DFT results

Compound; Symmetry; System; Method; Remark; Result; experimental value
Mg-Ni-Ga compound Mg₂Ni₂Ga; C2/c, #15; (0 1 0) surface, spin polarization neglected; DFT (r2SCAN); -; work function 4.09 eV; -
calcium nickel oxide (Ca₂Ni₃O₈); C2/m, #12; -; r2SCAN+U; -; magnetic moment 0.00 μB per atom; -
thallium selenide (Tl₂Se₃); P2₁/c, #14; -; optB86b-vdW; -; "density 7.24 g/cm³; energy above competing phases 82 meV/atom; states at Fermi level 0.01 per eV per atom"; -
bismuth scandium sulfide (BiSc₃S₆); Fdd2, #43; -; r2SCAN+rVV10; -; "density 3.94 g/cm³; energy above competing phases 40 meV/atom; cohesive energy 5.10 eV/atom"; -
Cr1 P1 S2 Se2; C2/m, #12; -; r2SCAN+DMFT at 600 K with no U on the anions; -; "photon energy at which an insulator's absorption reaches 5 per μm by DMFT 1.6 eV; solar absorptance of an insulator's 200 nm film by DMFT 58 %; absorption coefficient at 633 nm by DMFT 14.0 per μm; reflectance at 633 nm by DMFT 30 %; gap of the paramagnet in DMFT's optics 1.2 eV"; -
GeBrF; Pnma; -; r2SCAN+rVV10; -; formation energy -1.36 eV per atom; -
LiCu4FeO8; F-43m; -; r2SCAN+U; -; "largest atomic moment 3.72 μB; magnetisation 0.25 T; lead of parallel spins over the best other order -115 meV per magnetic atom"; -
MgZn2-type BaMg₂; -; -; anisotropic Eliashberg theory in r2SCAN; -; superconducting temperature by anisotropic Eliashberg theory in r2SCAN, with any correction for spin-orbit coupling 0.2 K; -
ruthenium germanide (Ru₂Ge₃); P4̄c2, #116; -; hybrid DFT (HSE06); -; "calculated least direct gap 0.78 eV; calculated band gap with spin-orbit coupling 0.78 eV"; band gap 0.34 eV (tetragonal (high-temperature), high-temperature phase, from resistivity, resistivity vs temperature), band gap 0.34 eV (tetragonal high-temperature phase, high-temperature phase, gap derived from resistivity, resistivity vs temperature)
Er-Co-Al compound ErCoAl₃; Pnma, #62; -; DFT (r2SCAN); 4f moments left out; magnetic moment 0.00 μB per atom; -
lithium tungsten sulfide (Li₂WS₄); I4̄2m, #121; -; full matrix elements in PBEsol, on HSE06's bands; -; electron mobility from full matrix elements 58 cm²/(V s); -
copper tantalum oxide (Cu₂Ta₄O₁₁); C2/c, #15; -; Boltzmann equation in r2SCAN; -; "share of the lattice thermal conductivity that is tunnelling between modes at 300 K by the Boltzmann equation in r2SCAN 48.86 %; ratio of the best direction's lattice thermal conductivity to the worst's at 300 K by the Boltzmann equation in r2SCAN 1.71; lattice thermal conductivity in its worst direction at 300 K by the Boltzmann equation in r2SCAN 1.22 W/(m K); mean width of the phonons, as a share of their frequency, at 300 K by the Boltzmann equation in r2SCAN 7.05 %; mean lattice thermal conductivity at 300 K by the Boltzmann equation in r2SCAN 1.51 W/(m K)"; -
tantalum chromium boride (Ta₂CrB₆); P6/mmm, #191; (112̄6) surface; DFT (r2SCAN); -; surface energy 2.20 J/m²; -
Nb-Ni-Ag compound NbNi₄Ag; F4̄3m, #216; -; DFT (r2SCAN); -; volume 12.5 Å³ per atom; -
scandium indium selenide (ScInSe₂); R3̄m, #166; temperature: 600, bands: hse06; Boltzmann transport with scattering in proportion to the density of states (r2SCAN's bands fitted to HSE06's, with spin-orbit coupling); -; Seebeck coefficient without doping at 600 K, with scattering in proportion to the density of states 391 μV/K; -
CdGeN2; Pna21; -; r2SCAN+rVV10; -; "electrons' distance to the next band at their edge 3.04 eV; holes' least distance to the next band, among the states near their edge 0.00 eV; hole mass in the lightest direction 0.89 mₑ; hole mass in the heaviest direction 3.59 mₑ; distance from the holes' edge to the other spin's 0.00 eV; holes' distance to the next band at their edge 0.00 eV"; -